First-principles data

Within transition-state theory on r2SCAN+rVV10, the reaction [C4H10O3P]H* + Hf(NMe2)4 → [C4H10O3P]Hf(NMe2)3* + HNMe2 (Hf(NMe2)4 = tetrakis(dimethylamido)hafnium) at a full inhibitor layer of butylphosphonic acid (bound by BuPO3H2 → PC4H10O3* + ½ H2; 5.7 per nm²) on bare Ru(0001) surface (1.57 nm² surface unit cell, gas-phase pressure of 10 Pa) (remark: not checked against measurements; a lower path may exist; from a constrained structure, not a true saddle; the reference layer relaxed to a lower form; with estimated vibrations) is found to have an Arrhenius activation energy of the reaction from the adsorbed state at 250 °C of 5.53 eV, a log10 of the forward prefactor in s⁻¹ at 250 °C, with the adsorbed state as the initial state of 8.6, a lg(k/s⁻¹) for the reaction starting from the adsorbed state, 250 °C of -44.7 and a log10 γ (γ = reaction probability per collision) at 250 °C of -57.3.
Within hybrid DFT (HSE06), F on the S sublattice in 2D Janus WSSe (2H, free-standing monolayer) (remark: a charge is only barely stable) is found to have a q_max (stable charge states) of 1 e and a q_min (stable charge states) of -1 e.
An O atom (bonded to 1 In and 2 Ga; 3.71 Å from the defect) at interstitial H (charge +1; as a hydroxyl; nearest metals Ga at 2.4 Å, Ga at 2.5 Å, Ga at 2.8 Å, Ga at 2.8 Å and In at 3.2 Å) in amorphous mixed oxide of indium, gallium and zinc in the atomic proportions 2:3:1 was studied in DFT (r2SCAN) (remark: such values missed their lab check; a learned potential made the glass), where its ¹⁷O NMR quadrupolar coupling parameter C_Q equals 5.27 MHz and its electric-field-gradient (EFG) asymmetry η equals 0.45.
Within scalar-relativistic r2SCAN, an isolated In⁰–Sb⁰ atom pair (lowest electronic state found, relative to the separated-atom limit) (remark: not checked against measurements) is found to have an E_int at R = 2.4 Å of -1.102 eV and an E_int at R = 2.6 Å of -1.530 eV.
Within r2SCAN+rVV10, the reaction O-H* + Hf(OtBu)4 → O-Hf(OtBu)3* + tBuOH (Hf(OtBu)4 = tetrakis(tert-butoxo)hafnium) at a full inhibitor layer of (dimethylamino)trimethylsilane (bound by SiMe3(NMe2) + H* → SiC3H9* + C2H7N; 2.8 per nm²) on amorphous SiO2 surface bearing 4.1 OH groups per nm² (1.45 nm² surface unit cell) (remark: not checked against measurements; from a constrained structure, not a true saddle; one patch of a glass that a learned potential made; the slab has a lower form) is found to have an apparent barrier (transition state vs. separated reactants) of 1.28 eV and a transition-state energy relative to the adsorbed state of 2.09 eV.
An O vacancy defect in HZO (HfZrO4) (space group Pc) (O position, neighbour shell 2 Hf + 2 Zr averaging 2.19 Å, spin moment 1 μB at q = +1, 0 μB at q = 0, metastable at q = +1) was studied in hybrid DFT (HSE06), where its generalised configuration coordinate offset ΔQ between the +1 and 0 charge states equals 2.80 amu^½ Å and its maximum atomic displacement between charge states +1 and 0 equals 0.11 Å.
the PO(OH)2–OPO(OH)2 molecule in water (prior to attack on the bond marked by the dash) was studied in B3LYP-D4/C-PCM, where its P-O bond distance (bond to the leaving group) equals 1.608 Å.
Within DFT (r2SCAN), polar orthorhombic ZrO2 (space group 29) with cation-site Sc at 6.25% and compensating O vacancies on 1.56% of the O sublattice (biaxially strained (+1%) (001) film, one Zr30Sc2O63 special quasi-random supercell, monodomain state, direction 1 the long axis and direction 3 the polar axis, with P measured from fluorite) (remark: not checked against measurements) is found to have a C44 of 77 GPa, a C55 of 67 GPa and a C66 of 99 GPa.
Within DFT (r2SCAN), an O atom (bonded to 2 In and 1 Ga; to 1 In and 1 Ga without the defect; 3.77 Å from the defect) at an O vacancy holding two H (charge +2; as one H on metal and a hydroxyl; the missing O was bonded to 3 In and 1 Zn; nearest metals In at 2.0 Å, Zn at 2.1 Å, In at 2.3 Å, In at 2.7 Å and Ga at 3.1 Å) in amorphous mixed oxide of indium, gallium and zinc in the atomic proportions 4:2:3 (remark: such values missed their lab check; a learned potential made the glass) is found to have a ¹⁷O NMR quadrupolar coupling parameter C_Q of 5.83 MHz and an electric-field-gradient (EFG) asymmetry η of 0.37.
Within ωB97X-D3(BJ), the reactant complex of the gas-phase abstraction InCl3 + SiH3 → InCl2 + SiH3Cl (doublet) is found to have a r(In–Cl) of the scissile bond of 2.31 Å, a bond order (Mayer) of the In–Cl bond broken on going from reactants to products of 0.98, a Si-Cl bond distance (bond that forms during the reaction) of 3.77 Å and a Mayer bond index of the Si-Cl bond that the reaction creates of 0.04.
MoF6 adsorbed on a full inhibitor layer of ethanol (bound by EtOH + OH* → C2H5O* + H2O; 5.4 per nm²), less one molecule per cell, on amorphous Al2O3 surface bearing 7.2 OH groups per nm² (1.11 nm² surface unit cell) was studied in r2SCAN+rVV10 (remark: not checked against measurements; one patch of a glass that a learned potential made; the slab has a lower form), where its energy change on adsorption of the intact molecule (negative if bound) equals -0.86 eV.
Within PBE0-D3(BJ)//ωB97X-D3(BJ), the gas-phase reaction e + GeH2Br → GeHBr + H⁺ + 2e (remark: not checked against measurements) is found to have an Eth (thermochemical, 0 K) of 15.55 eV.
Within optB88-vdW//rev-vdW-DF2, adsorbed OOH on Pt(111) (remark: the same calculation in rev-vdW-DF2 missed its lab check; some starts fell apart, so it may be short-lived) is found to have a formation energy relative to H2O(g) and H2(g) of 3.48 eV.
Within BEEF-vdW + harmonic transition-state theory on rescaled rev-vdW-DF2 geometries and vibrations, B out-diffusion at the Si-terminated C54-TiSi2(111) surface (axes a < b < c, 1.5 B atoms/nm², from its most stable site 2.15 to 4.3 Å deep to that up to 2.15 Å deep) (remark: not checked against measurements; the clean surface is partly reconstructed) is found to have a rate constant at 200 °C expressed as log₁₀(k/s⁻¹) of 1.8, a rate constant at 300 °C expressed as log₁₀(k/s⁻¹) of 3.8 and a rate constant at 400 °C expressed as log₁₀(k/s⁻¹) of 5.2.
Within binary-encounter-Bethe (BEB) theory on Hartree-Fock orbitals with an ωB97M-V threshold, gaseous TaF4(OH) (name: tetrafluoro(hydroxo)tantalum) (remark: not checked against measurements; Hartree-Fock's electronic state may differ from DFT's) is found to have a σ_ion (total, electron impact, 200 eV) of 7.85 Å², a σ_ion (total, electron impact, 500 eV) of 5.27 Å² and a σ_ion (total, electron impact, 1000 eV) of 3.38 Å².
Within PBE0-D3(BJ)/SMD//B3LYP-D4, the aqueous reaction Si(OH)2(OSiH3)(CH2CH2CH2NH2) + H2O → Si(OH)3(CH2CH2CH2NH2) + SiH3(OH) (undissociated molecules at 1 mol/L in pure water, no explicit solvent) (remark: checked against only a few measurements) is found to have a ΔG_rxn at 25 °C of 9.8 kJ mol⁻¹.
Within hybrid DFT (HSE06), Pd4SrB (space group Pnma) (r²SCAN geometry, b < a < c setting) is found to have an average carrier speed at the Fermi level of 6.21 ×10⁵ m/s.
the gas-phase dissociation ZrCpMe⁻ → ZrMe + Cp⁻ was studied in ωB97M-V//ωB97X-D3(BJ) (remark: not checked against measurements; a ground state's spin is unsure), where its D(0 K) equals 3.09 eV.
Within hybrid DFT (HSE06), Ta substituting for Ti in cubic strontium titanate (space group Pm-3m) (remark: a further charge may be stable; this method missed its lab check) is found to have a highest thermodynamically stable charge state of 1 e and a q_min (lowest stable charge state) of 0.00 e.
aqueous C4H3O5³⁻ (singlet; ligand, in any protonation state: L-malate) was studied in B3LYP-D4/C-PCM with 12 explicit outer waters, where its mean number of solute–H···OH₂ hydrogen bonds to the outer waters equals 0.0 and its average number of HBs accepted from the outer solvating waters equals 11.3.
Within r2SCAN+rVV10, a single Br atom interacting with a free-standing graphene sheet with one C vacancy (at the transition state for permeation) is found to have a distance from the midplane of the sheet of 0.21 Å, a q_Bader(Br) of 0.43 e, a magnetic moment in the PAW sphere of Br of 0.05 μB, a shortest guest–sheet Br–C distance of 1.79 Å, a maximal single-atom displacement in the host sheet of 1.53 Å and an energy cost of deforming the sheet of 3.56 eV.
A Ga atom (bonded to 4 O; 3.62 Å from the defect) at an O vacancy holding one H (charge -1; as H on metal; the missing O was bonded to 2 In and 1 Ga; nearest metals Zn at 1.7 Å, In at 2.0 Å, In at 2.5 Å, Zn at 3.0 Å and Ga at 3.5 Å) in amorphous InGaZnO4 (cooled at 270 K/ps) was studied in DFT (r2SCAN) (remark: not checked against measurements; a learned potential made the glass; it may ionize in a larger cell; metals trap two of the electrons, and in HSE06 such forms are almost never as stable as charge +1; without the cell's charged background, about 0.2 eV higher per unit of positive charge; with the core hole its sign may differ), where its initial-state Ga 1s core-level shift (CLS) from the mean Ga binding energy in the defect-free film equals -0.09 eV and its Ga 1s binding energy shift without final-state effects, relative to the same atom in the absence of the defect equals 0.01 eV.
Within RPBE + defect scattering theory, F substituting for Ir in AlIr (space group Pm-3m) (remark: not checked against measurements; may not be converged with the cell's size; spin-orbit coupling would change it) is found to have a Δρ0/c in the dilute limit of 21.0 μΩ cm per at.%.
Within r2SCAN+rVV10, the etch step *Ga + *OH + HF(g) + H2O(g) → *Ga-F + H2O(g) + H2O(g) (HF turning OH into H2O, with H2O as the proton's relay) on GaAs(110), with one OH on each top Ga and one H on each top As (surface unit cell of 1.35 nm²) (remark: the surface is metastable, as it has a lower form) is found to have a Ga-F separation at the saddle point (bond formed in the reaction) of 2.32 Å, a O-H distance at the transition state (a bond that the reaction forms, shorter of two) of 1.32 Å, a O-H distance at the transition state (a bond that the reaction forms, longer of two) of 1.77 Å, a fluorine-hydrogen distance in the transition-state geometry, for the bond that breaks of 1.06 Å, an oxygen-hydrogen distance in the transition-state geometry, for the bond that breaks of 0.98 Å and an oxygen-gallium distance in the transition-state geometry, for the bond that breaks of 1.84 Å.
gaseous NbCl5(PH3) was studied in PBE0-D3(BJ), where its shortest Nb-Cl distance, centre to ligand equals 2.268 Å, its upper end of the range of central Nb to ligand Cl distances equals 2.326 Å, its Nb-L bond length (L bound through P) equals 2.704 Å, its IAO net atomic charge on the central niobium atom equals 1.22 e and its q_Bader(Nb), central atom equals 2.42 e.
the gas-phase reaction ZnMe2(NHMe2) → ZnMe2 + HNMe2 was studied in a collision-limit estimate on PBE0-D3(BJ) (remark: not checked against measurements), where its upper-limit estimate of log10(k∞ / s⁻¹) at T = 200 °C equals 13.0.
Within ωB97M-V//ωB97X-D3(BJ), the gas-phase dissociation PH(iPr)⁺ (rearranged) → PH + iPr⁺ (remark: not checked against measurements) is found to have a D(0 K) of 2.28 eV.
Ga-site Cu with added H close to the a-Al2O3/a-InGaZnO4 interface (z = 1.9 Å into amorphous InGaZnO4, with z = 0 at interface 1) was studied in hybrid DFT (HSE06) (remark: one site in one model), where its spin-only total magnetic moment of the supercell, charge state 0 equals 1 μB and its Hirshfeld spin population of the most spin-polarized atom, Cu, charge state 0 equals 0.72 μB.
Within hybrid DFT (HSE06), a Si atom (bonded to 3 Si at 2.35 to 2.42 Å; 0.0 Å from the defect's centre; 0.6 Å into the Si from the Si/SiO2 interface at the channel's upper face) at a Si dangling bond (backed by three Si) (charge 0; spin moment 1 μB; 0.6 Å into the Si from the Si/SiO2 interface at the channel's upper face) in a stack of HfO2/SiO2 gate stack on Si(001) (remark: one small model of the interface) is found to have a ground-state Si partial charge from intrinsic atomic orbitals of -0.04 e.
Within optB86b-vdW on r2SCAN geometries, Ta substituting for Sc in scandium trialuminide (Al3Sc) (space group Pm-3m) (remark: not checked against measurements) is found to have a Ta impurity formation energy, referenced to bulk Ta and bulk Sc of 1.21 eV.
Within DFT (r2SCAN), an In atom (neighbours O at 2.07, 2.10, 2.16, 2.21, 2.41 and 2.47 Å; nearest metal Ga at 2.88 Å; 4.02 Å from the defect) at an O vacancy (charge +1; the missing O was bonded to 1 In and 2 Ga; nearest metals Ga at 1.7 Å, In at 2.1 Å, Ga at 2.5 Å, In at 3.1 Å and Ga at 3.6 Å) in amorphous In-Ga-O with In:Ga = 1:2 (remark: not checked against measurements; a learned potential made the glass; this method's Ga and In couplings were 30 to 70% too small in two measured radicals; the isotropic part lacks core polarization; this form is never the stable one in HSE06) is found to have a ¹¹⁵In hyperfine tensor average (Axx + Ayy + Azz)/3 of 122 MHz, a principal hyperfine parameter Aii of ¹¹⁵In (smallest in magnitude) of 120 MHz, a second-strongest principal hyperfine coupling to the indium-115 nucleus of 120 MHz and an A_max(¹¹⁵In) (hyperfine principal value of largest magnitude) of 125 MHz.
Within r2SCAN molecular dynamics, one impact of a neutral 15 eV Ar atom on bare Mo(110) surface (impact along the surface normal, target point offset 0.1 Å from the center of the largest top-layer opening, initial lateral distances 1.56 and 1.72 Å to top Mo atoms, substrate temperature 0 K, depths referenced to the highest host atom, positive inward) (remark: one trajectory, not a mean) is found to have a slab kinetic energy at 187.1 fs of 4.61 eV.